Within GGA-PBE, Ca2LiMg in Fm-3m, No. 225 (-1.5% biaxial strain in (001), no Poisson relaxation) is found to have an average nearest-neighbour interatomic distance of 3.409 Å, a shortest Li nearest-neighbour distance of 3.409 Å and a longest Li–X distance (X = first-shell neighbor) of 3.409 Å.
Within PET-OMat-S (machine-learned potential), a two-dimensional structure of tungsten(IV) sulfide (WS2) (under an in-plane biaxial strain of +4.8%) is found to have an E_strain of 66.11 meV atom⁻¹ and an avg. in-plane σ_2D (tension > 0) of 6.935 N/m.